First-principles data

Formula; Symmetry; Case; Theory; Remark; Result
diamond cubic silicon; Fd3̄m; substitutional Bi adjacent to substitutional Zn, charge 0, spin 1/2, about Cs symmetry, nucleus: Si with 3 Si at 2.33 to 2.34 Å and 1 Zn at 2.44 Å, with the most spin; r²SCAN on HSE06 geometries; probably depends on the cell's size; Voronoi spin population of the atom 0.188 electrons
a-Si₃N₄ with 4.3 F/nm² and 4.3 NH/nm²; -; "O atom (in C2H3O2; bonded to C, and to Si of the surface) of reacted acetic acid (split into C2H3O2 (on Si) and H (on N)), areal coverage of 0.86 per square nanometer"; HSE06 ΔSCF on r²SCAN+rVV10 geometries; "its lab check passed, but had no case like this; one small patch, and a learned potential made the glass; the surface is metastable, as it has a lower form; other products may be lower"; binding energy Eb of the oxygen 1s level with respect to the vacuum level of the surface without adsorbates (calibrated to one measured line) 537.56 eV
loss of one H atom from adsorbed HCHO to the Ru(0001) surface, leaving HCO* and H*, at a fluorine precoverage of 11.8 atoms per nm²; -; periodic surface cell of 1.02 square nanometres; rev-vdW-DF2; "this method missed its lab check on clean surfaces' barriers; the barrier may be far too high, as the path may not begin at the reactant's lowest pose; any barrier to entering the layer is left out"; apparent activation energy relative to the gas-phase reactant -0.10 eV
amorphous Ga-Zn mixed oxide with a molar Ga-to-Zn ratio of 1:1; -; "Zn atom (bonded to 5 O; to 6 O without the defect; 3.69 Å from the defect) at an O vacancy holding two H (charge +2; as one H on metal and a hydroxyl; the missing O was bonded to 2 Ga and 1 Zn; nearest metals Ga at 1.7 Å, Ga at 1.9 Å, Zn at 2.3 Å, Zn at 2.7 Å and Ga at 3.4 Å)"; HSE06 on r²SCAN geometries; "such values missed their lab check; a learned potential made the glass"; ⁶⁷Zn quadrupolar coupling constant C_Q 17.6 MHz
α-alumina; R3̄c; Mg on the Al site adjacent to an O vacancy, total magnetization (μB): 1 for q = 0, 0 for q = -1; HISS; such values missed their lab check; "vertical transition energy for radiative electron capture, initial charge state 0 2.36 eV; vertical photoionisation energy for electron release from charge state -1 5.76 eV; classical (Franck-Condon) emission energy for radiative hole capture at charge -1 3.68 eV; vertical hole photoionization energy of the defect in charge state 0 7.08 eV"
polar orthorhombic Hf₀.₅Zr₀.₅O₂ (space group Pca2_1) with 3.12% of the cations replaced by Sc and 3.12% by P; -; 0 GPa, one Hf₁₅Zr₁₅ScPO₆₄ quasirandom supercell, spatially uniform +P to −P switching, tetragonal pathway; DFT (LDA); "the same calculation in r2SCAN+rVV10 missed its lab check; the tetragonal structure is distorted; real films switch at far lower fields"; "intrinsic coercive field from the maximum slope of the switching path, forward 45.5 MV/cm; intrinsic coercive field for backward switching, from the steepest slope of the energy path 22.6 MV/cm"
amorphous In-Ga mixed oxide with a molar In-to-Ga ratio of 1:5; -; "Ga atom (neighbours O at 1.84, 1.87 and 1.87 Å; H at 1.54 Å; nearest metal Ga at 3.13 Å; 1.54 Å from the defect) at an O vacancy holding two H (charge 0; as two H on metals; the missing O was bonded to 1 In and 2 Ga; nearest metals Ga at 2.0 Å, In at 2.0 Å, Ga at 2.4 Å, Ga at 3.0 Å and Ga at 3.2 Å)"; DFT (r2SCAN); "such values missed their lab check; a learned potential made the glass"; "C_Q(⁷¹Ga) -24.5 MHz; ηQ 0.49"
β-gallium oxide; -; N on the O site adjacent to a H interstitial, O site type: 3 × Ga at mean 1.91 Å, spin polarization 1 μB at q = +3 and 0 μB at q = +2, metastable minimum used for q = +2; HISS; "the pair isn't bound at some charges; the host also self-traps holes; such values missed their lab check"; "classical (Franck-Condon) emission energy for radiative hole capture at charge +2 0.58 eV; vertical hole photoionization energy of the defect in charge state +3 4.18 eV"
Si-site vacancy in the interface region of Al₂O₃ on a 4H-SiC(0001) substrate; -; distance 3.3 Å into the 4H-SiC layer from interface 1, 4H-SiC Si-face (0001) / Al₂O₃, site with 4 bonds to C; hybrid DFT (HSE06); "one site in one model; the defect moves or rebonds away from this site"; "net spin moment, q = 0 2 μ_B; minimum carbon–carbon separation across the vacancy in the 0 charge state 1.56 Å; highest Hirshfeld atomic spin density, on C, q = 0 0.48 μ_B"
La-substituted polar orthorhombic HfO₂ with La on 6.25% of cation sites and 1.56% of the O sites vacant to compensate it; -; (001)-oriented film at -2% epitaxial strain, biaxial, one Hf₃₀La₂O₆₃ special quasirandom structure, uniform switching through the Pbcm phase, oxygen ions passing through the cation planes; DFT-PBEsol; "the same calculation in r2SCAN+rVV10 missed its lab check; real films switch at far lower fields"; "intrinsic coercive field from the maximum slope of the switching path, forward 18.7 MV/cm; intrinsic coercive field for backward switching, from the steepest slope of the energy path 17.6 MV/cm"
atomic Al adsorbed on Al/Co-terminated CoAl(110) precovered with 14.3 Al per nm²; -; periodic surface cell of 0.91 square nanometres; rev-vdW-DF2; this method missed its lab check on clean surfaces; "ΔE_form vs. Al(s) 0.04 eV; change in E_ads with respect to the pristine surface (positive = less strongly bound) 0.60 eV"
the gas-phase protolysis MnCp2 + HCl → MnCpCl + CpH; -; -; ωB97X-D3(BJ); a ground state's spin is unsure; "activation entropy at 298 K and 1 bar (from separated reactants, sextet path) -140.5 J/(mol K); zero-point contribution to the activation enthalpy (from separated reactants, sextet path) 2.9 kJ/mol"